Computed values

## ion-pair production in the gas phase (e + (CF3)2CO → CF3CO⁺ + CF3⁻ + e), parent molecule: hexafluoroacetone
PBE0-D3(BJ)//ωB97X-D3(BJ) results
remark: not checked against measurements
thermodynamic threshold energy at 0 K: 10.55 eV

## hydroxylated m-HfO2(-111) with 2.3 terminal and 2.3 bridging OH groups per nm², band of the bend of OH bonded to two Hf (one mode per cell) at the reacting site after the step OH* + CF3COOH → O2CCF3* + H2O, A_cell = 1.3 nm²
rev-vdW-DF2 results
remark: not checked against measurements; the product may have lower forms
IR intensity per cell with the field normal to the surface: 4.2 km/mol

## MoOCl4 over Ir(111) partly covered by a (2×2) O adlayer of one-quarter monolayer in fcc threefold hollows, molecular adsorption, coverage 0.98 nm⁻²
rev-vdW-DF2 results
remark: at best metastable, as a reacted form is lower in r2SCAN+rVV10
shortest Mo(adsorbate)-O(surface) bond length: 2.05 Å

## Ce-doped polar orthorhombic HfO2 (Pca2₁) with Ce on 6.25% of cation sites, single-domain (001) epitaxial film at 0% in-plane biaxial strain, single Hf30Ce2O64 SQS, 1 ∥ long axis, 3 ∥ polarization defined relative to the fluorite phase
r2SCAN results
remark: not checked against measurements
d33,f along the film normal: -3.40 pm/V

## alpha-Ge, N interstitial
HSE06 results
closest nitrogen–germanium distance, charge state -1: 1.76 Å

## Ti(NMe2)4 adsorbed on Si(100)-(2×1), with one F on each dimer atom, molecular adsorption, coverage 0.85 nm⁻²
rev-vdW-DF2//r²SCAN+rVV10 results
remark: not checked against measurements; partly dissociated, with a bond stretched by over 18%; at best metastable, as a reacted form is lower in r2SCAN+rVV10
electronic adsorption energy ΔE_ads, exothermic negative: -1.12 eV

## amorphous Al2O3 with 7.2 OH per nm², band of the Al-O stretch of OH bonded to Al (the highest in wavenumber of 3 such; one mode per cell), 1.1 nm² cell
PBEsol results
remark: such values missed their lab check in r2SCAN+rVV10; one small patch, and a learned potential made the glass
harmonic normal-mode frequency: 799 cm-1

## gaseous W(CO)5(OH2)⁺, cation of: aquapentacarbonyltungsten
ωB97M-V//ωB97X-D3(BJ) results
spin multiplicity of the ground state: 2

## a-InGaZnO4 obtained at a quenching rate of 270 K ps⁻¹, O atom (bonded to 2 In and 1 Zn; 2.46 Å from the defect) at an O vacancy holding one H (charge -1; as H on metal; the missing O was bonded to 2 In and 2 Ga; nearest metals Ga at 2.1 Å, In at 2.4 Å, Ga at 2.4 Å, In at 2.8 Å and In at 3.2 Å)
r2SCAN results
remark: such values missed their lab check; a learned potential made the glass; it may ionize in a larger cell; metals trap two of the electrons, and in HSE06 such forms are almost never as stable as charge +1; includes a lasting rearrangement of the glass
¹⁷O C_Q: 4.56 MHz
quadrupolar asymmetry parameter ηQ: 0.77

## a-InZnO (In:Zn = 1:1), O atom (bonded to 2 In and 1 Zn; 2.98 Å from the defect) at interstitial H (charge +1; as a hydroxyl; nearest metals In at 2.5 Å, In at 2.7 Å, In at 2.7 Å, Zn at 2.8 Å and Zn at 2.9 Å)
r2SCAN results
remark: such values missed their lab check; a learned potential made the glass; includes a lasting rearrangement of the glass; the sign means little, as η is near 1
¹⁷O C_Q: 5.98 MHz
quadrupolar asymmetry parameter ηQ: 0.90

## gaseous VCl3(NHMe), name: trichloro(methylamido)vanadium
PBE0-D3(BJ)//ωB97X-D3(BJ) results
remark: not checked against measurements
electron affinity at the fixed neutral geometry: 2.35 eV
adiabatic EA: 2.90 eV
vertical detachment energy (VDE) of the anion: 3.33 eV

## NH2/NH-terminated β-Si3N4(0001) (6.0 NH2 nm⁻², 6.0 NH nm⁻²), band of the C-C stretch of CH3 bonded to C (mixed with the rock of CH3 bonded to C; one mode per cell) at the reacting site after the step N-H* + Hf(NEtMe)4 → N-Hf(NEtMe)3* + HNEtMe, A_cell = 1.5 nm²
rev-vdW-DF2 results
remark: not checked against measurements; the product may have lower forms
IR intensity per cell with the field normal to the surface: 1.3 km/mol

## single W atom on freestanding pristine monolayer MoSe2 in the 1H phase
RPBE on r²SCAN+rVV10 geometries results
remark: not checked against measurements; the top is a crossing of two electronic states; a trap on the path costs more to leave; assumes that the spin changes freely
Eb for penetration through the sheet, from the landing site: 0.17 eV

## alpha-quartz SiO2, C substituting for O, total spin moment of 0 μB in the +2 charge state and 1 μB in the +1 charge state
DD-r²SCAN results
remark: one charge is never the lowest (negative U)
ε(2+/+) − Ev: 3.72 eV
Ec − ε(2+/+): 6.86 eV

## gas-phase dissociation SiMe3(O2CH)⁻ → SiMe2(O2CH) + CH3⁻
ωB97M-V//ωB97X-D3(BJ) results
remark: not checked against measurements; the ion is at best metastable
dissociation energy (T = 0 K): 3.01 eV

## gas-phase reaction Ir(hfac)3 → Ir(hfac)2 + hfac, hfac: hexafluoroacetylacetonato
PBE0-D3(BJ) results
remark: not checked against measurements
bond dissociation enthalpy at 298 K: 330.7 kJ/mol
ΔS(298 K, 1 bar) for the reaction: 245 J/(mol K)